r2SCAN run on BeSSe5Zn5 (Pm), at 1 GPa finished: longest Be–neighbour distance in the first coordination sphere = 2.328 angstrom, change in cell volume = -1.394 %
HSE06 run on MgBeSn2P2As2 (P1), +3% biaxial strain in the (001) plane finished: longest Be–neighbour distance in the first coordination sphere = 2.351 angstrom, strain component in the direction normal to (001) = -2.834 %
HSE06 run on As3Be2PSn2 (C2), -1.5% biaxial strain in the (001) plane finished: longest Be–neighbour distance in the first coordination sphere = 2.270 angstrom, strain component in the direction normal to (001) = 0.973 %
r2SCAN run on Be2C3 (Pnnm) finished: longest Be–neighbour distance in the first coordination sphere = 2.353 angstrom